DFT results

| Formula | Method | Remark | Result |
|---|---|---|---|
| PbS(100) deposited on K2PtCl6(100) | r2SCAN+rVV10 with HSE06 band edges | this method missed its lab check | conduction band discontinuity ΔE$_c$ (positive if higher in PbS) -0.40 eV |
| orthorhombic Bi$_2$O$_2$S(011)/tetragonal BaTiO$_3$(100) | r2SCAN+rVV10 with HSE06 band edges | this method missed its lab check | conduction band discontinuity ΔE$_c$ (positive if higher in Bi$_2$O$_2$S) -0.99 eV |
| tetragonal BiOBr(001)/tetragonal MgF$_2$(110) | r2SCAN+rVV10 with HSE06 band edges | this method missed its lab check | conduction band discontinuity ΔE$_c$ (positive if higher in BiOBr) -3.61 eV |
| F-43m SiGe(110) on F-43m AlP(110) | r2SCAN+rVV10 | not checked against measurements | conduction band discontinuity ΔE$_c$ (positive if higher in SiGe) 0.26 eV |
| orthorhombic FeP$_2$(010)/cubic CsPbF$_3$(110) | r2SCAN+rVV10 with HSE06 band edges | this method missed its lab check | conduction band discontinuity ΔE$_c$ (positive if higher in FeP$_2$) -0.91 eV |
| C2/c Bi2Se3O10(100) on P2/c InNbO4(110) | r2SCAN+rVV10 with HSE06 band edges | this method missed its lab check | conduction band discontinuity ΔE$_c$ (positive if higher in Bi$_2$Se$_3$O$_{10}$) -0.44 eV |
| orthorhombic PbBr$_2$(001)/rhombohedral In$_6$WO$_{12}$(0001) | r2SCAN+rVV10 with HSE06 band edges | this method missed its lab check | conduction band discontinuity ΔE$_c$ (positive if higher in PbBr$_2$) 0.59 eV |
| P-3m1 AgScSe2(10-14) on P4/nmm BiOF(001) | r2SCAN+rVV10 with HSE06 band edges | this method missed its lab check | conduction band discontinuity ΔE$_c$ (positive if higher in AgScSe$_2$) 0.52 eV |
| cubic Bi$_{12}$GeO$_{20}$(100)/cubic GaN(100) | r2SCAN+rVV10 with HSE06 band edges | this method missed its lab check | conduction band discontinuity ΔE$_c$ (positive if higher in Bi$_{12}$GeO$_{20}$) -0.21 eV |
| tetragonal Pb$_2$ZrTiO$_6$(110) [perovskite (100)]/tetragonal ZrO$_2$(001) | r2SCAN+rVV10 with HSE06 band edges | this method missed its lab check | conduction band discontinuity ΔE$_c$ (positive if higher in Pb$_2$ZrTiO$_6$) -1.01 eV |
| rhombohedral KLuS$_2$(10-14)/tetragonal Pb$_2$ZrTiO$_6$(110) [perovskite (100)] | r2SCAN+rVV10 with HSE06 band edges | this method missed its lab check | conduction band discontinuity ΔE$_c$ (positive if higher in KLuS$_2$) 1.45 eV |
| orthorhombic ZnSb(010)/cubic Cu$_3$TaTe$_4$(110) | r2SCAN+rVV10 with HSE06 band edges | this method missed its lab check | conduction band discontinuity ΔE$_c$ (positive if higher in ZnSb) -0.38 eV |
| tetragonal AlInAs$_2$(001) [zincblende (100)]/tetragonal MgGeP$_2$(001) | r2SCAN+rVV10 with HSE06 band edges | not checked against measurements | conduction band discontinuity ΔE$_c$ (positive if higher in AlInAs$_2$) -0.14 eV |
| orthorhombic Ca$_2$SiO$_4$(100)/cubic PbS(110) | r2SCAN+rVV10 with HSE06 band edges | this method missed its lab check | conduction band discontinuity ΔE$_c$ (positive if higher in Ca$_2$SiO$_4$) 2.44 eV |
| rhombohedral CaPtF$_6$(11-20)/tetragonal PbBrF(001) | r2SCAN+rVV10 with HSE06 band edges | - | conduction band discontinuity ΔE$_c$ (positive if higher in CaPtF$_6$) -0.13 eV |
| tetragonal BiOI(001)/hexagonal MoSe$_2$(0001) | r2SCAN+rVV10 with HSE06 band edges | this method missed its lab check | conduction band discontinuity ΔE$_c$ (positive if higher in BiOI) -0.99 eV |
| cubic SrTiO$_3$(100)/cubic PbSe(100) | r2SCAN+rVV10 with HSE06 band edges | this method missed its lab check | conduction band discontinuity ΔE$_c$ (positive if higher in SrTiO$_3$) 0.49 eV |
| cubic CsPbCl$_3$(110)/orthorhombic GeSe(001) | r2SCAN+rVV10 with HSE06 band edges | this method missed its lab check | conduction band discontinuity ΔE$_c$ (positive if higher in CsPbCl$_3$) -0.70 eV |
| orthorhombic BiF$_3$(101)/rhombohedral InSe(0001) | r2SCAN+rVV10 with HSE06 band edges | this method missed its lab check | conduction band discontinuity ΔE$_c$ (positive if higher in BiF$_3$) 0.82 eV |
| trigonal Mg$_3$Sb$_2$(0001)/cubic PoO$_2$(111) | r2SCAN+rVV10 with HSE06 band edges | this method missed its lab check | conduction band discontinuity ΔE$_c$ (positive if higher in Mg$_3$Sb$_2$) 0.56 eV |
| cubic PbS(100)/orthorhombic La$_4$O$_4$Se$_3$(100) | r2SCAN+rVV10 with HSE06 band edges | this method missed its lab check | conduction band discontinuity ΔE$_c$ (positive if higher in PbS) -0.76 eV |
| rhombohedral Bi$_2$GeTe$_4$(0001)/orthorhombic BiF$_3$(100) | r2SCAN+rVV10 with HSE06 band edges | this method missed its lab check | conduction band discontinuity ΔE$_c$ (positive if higher in Bi$_2$GeTe$_4$) -2.25 eV |
| tetragonal ZnSb$_2$O$_6$(101)/orthorhombic TlI(010) | r2SCAN+rVV10 with HSE06 band edges | this method missed its lab check | conduction band discontinuity ΔE$_c$ (positive if higher in ZnSb$_2$O$_6$) -2.23 eV |
| cubic MgO(100)/tetragonal Bi$_2$O$_2$Te(103) | r2SCAN+rVV10 with HSE06 band edges | this method missed its lab check | conduction band discontinuity ΔE$_c$ (positive if higher in MgO) 4.61 eV |